Calculated properties

compound & symmetry & functional & minimum optical phonon frequency ω$_{min}$ at the Γ point (imaginary modes negative) [cm-1] \\
\hline
B5P2AsSb2 & Imm2 & GGA-PBEsol & 97.90 \\